{"compound": "(0001) face of wurtzite-structure ZnO after hydroxylation, carrying 5.6 OH bridges per nm²", "system": "surface Zn atom (bonded to 4 O; 1.3 Å below the adsorbate-free surface's top heavy atom) beside intact adsorbed H2S, adsorption density 0.92 nm⁻²", "method": "r2SCAN ΔSCF on r2SCAN+rVV10 geometries", "remark": "its lab check passed, but had no case like this; the slab has an unscreened polarization field; the slab's own field lowers the top's lines by roughly 0.2 eV against the substrate's; at best metastable, as a reacted form is lower; a bond of the surface opens", "ΔBE(Zn 2p3/2) vs. the substrate peak [eV]": 0.65, "initial-state Zn 2p3/2 chemical shift referenced to the substrate signal [eV]": 0.44}